Sr2GdO4 (Pbam), neutral Gd vacancy, Gd-rich by r2SCAN meta-GGA -> ΔE_f without atomic relaxation 13.84 eV, ΔM_net -8 Bohr magnetons